First-principles data

We ran mTASK on monoclinic YHOSe [P2_1/m] (remark: doubtful) and found that its hole effective mass (harmonic mean over directions) is 0.906 m_e.
We ran SOGGA on tetragonal Y2O2ClBr [P4mm] (remark: without LO-TO splitting) and found that its top zone-centre optical mode is 537 1/cm.
When monoclinic PbCdSTe [Cm] is calculated with r2SCAN, the hole effective mass (harmonic mean over directions) is 0.443 m_e.
We ran PET-MAD-S 1.6 (machine-learned potential) on cubic SrPdF6 [Fm-3m] and found that its C11 is 130.1 GPa, its C12 is 10.66 GPa and its C44 is -0.44 GPa.
When Ca2SnS3 [P-3m1] is calculated with B3PW91, the calculated band gap Eg is 2.78 eV.
We ran MACE-MPA-0 (machine-learned potential) on tetragonal LuInOSe2 [P4/nmm] and found that its cell volume per atom is 21.3 Å^3/atom.
When tetragonal Mg2LaPt2 [I4/mmm] is calculated with SCAN+rVV10, the enthalpy of formation is -1.09 eV per atom.
When TiNiAgAl [F-43m] (at 8 GPa) is calculated with HSE06, the calculated band gap Eg is 0.00 eV.
When NbPdAl [P63/mmc] is calculated with LDA+SOC, the calculated band gap Eg is 0.00 eV.
When monoclinic InGa3PSb3 [Cm] is calculated with r2SCAN, the enthalpy of formation is 0.07 eV per atom.
We ran PBEsol on trigonal CaV2PdO8 [P-3] and found that its bulk elastic modulus is 39 GPa.
We ran PBEsol on Na2Hg2TeSe [C2/m] (remark: without LO-TO splitting) and found that its top zone-centre optical mode is 221 1/cm.